Task: estimate the PET-MAD-S 1.6 (machine-learned potential) result for the (100) surface plane of Pt-Au-Cu compound Pt3Au2Cu (C2/m) (12.9 Å thick).
Answer: surface energy 1.64 J/m²

Task: estimate the PBE+rVV10L result for the (001) surface plane of niobium chromium phosphide (NbCrP) (Pnma) (3.7 Å thick) (remark: doubtful: it includes the strain energy of another functional's geometry).
Answer: surface energy 2.64 J/m²

Task: estimate the LAK result for the (11-20) surface plane of wurtzite BP (P63mc) (8.0 Å thick) (remark: doubtful: it includes the strain energy of another functional's geometry).
Answer: surface energy 1.72 J/m²

Task: estimate the MACE-MPA-0 (machine-learned potential) result for the (010) surface plane of lanthanum lutetium oxide (LaLuO3) (P21/m) (7.5 Å thick) (remark: doubtful: the cells may differ in a second way, such as a distortion that only some of them made, so their differences needn't come from the stated change).
Answer: surface energy 1.02 J/m²

Task: estimate the PET-OMAD-S (machine-learned potential) result for the (10-10) surface plane of wurtzite MgTe (P63mc) (4.0 Å thick).
Answer: surface energy 0.29 J/m²

Task: estimate the GGA-PBEsol result for the (101) surface plane of strontium iron arsenide (SrFe2As2) (I4/mmm) (7.4 Å thick).
Answer: surface energy 1.37 J/m²

Task: estimate the CHGNet 0.3.0 (machine-learned potential) result for the (111) surface of Ti (Fm-3m) (19.0 Å film).
Answer: surface energy 0.61 J/m²
In the lab, Ti (phase not stated) shows a mean surface energy of 1.7 J/m² (high temperature, printed temperature unit doubtful).

Q: What does GGA-PBE give for the (100) surface plane of aluminum tantalum oxide (AlTaO4) (C2/m) (5.8 Å thick) (remark: doubtful: it includes the strain energy of another functional's geometry)?
A: The surface energy is 0.64 J/m².

Q: What does PET-OMAD-S (machine-learned potential) give for the (010) surface plane of Pt2GeSi (Pmc21) (6.1 Å thick)?
A: The surface energy is 1.84 J/m².

Task: estimate the PBE+D3 result for the (0001) surface plane of alpha-quartz SiO2 (7.3 Å thick) (remark: doubtful: it includes the strain energy of another functional's geometry).
Answer: surface energy 2.35 J/m²
In the lab, SiO2 (quartz, P3121) shows a mean surface energy of 0.78 J/m² (powder).

Q: What does GGA-PBE give for the (11-20) surface plane of calcium gallium aluminum arsenide (CaGaAl2As) (P3m1) (4.2 Å thick)?
A: The surface energy is 0.63 J/m².

Q: What does GGA-PBEsol give for the (001) surface of rock-salt NaCl (Fm-3m) (5.6 Å film)?
A: The surface energy is 0.16 J/m².
When it is measured, the surface energy is 0.3 J/m² ((001) face, extrapolated to 0 K, cleavage or contact angle).